Computed values

compound & symmetry & system & functional & remark & result \\
\hline
(100) BiUTe surface & P4/nmm, tetragonal & film thickness 8.7 Å & PBEsol+D4 & doubtful: it includes the strain energy of another functional's geometry & surface formation energy 1.09 J/m² \\
Pt2YbB & P6_222, hexagonal & neutral ytterbium vacancy (VYb), vs. pure elements, 36 atoms/cell & BEEF-vdW & doubtful: it includes the strain energy of another functional's geometry & defect formation energy 3.99 eV \\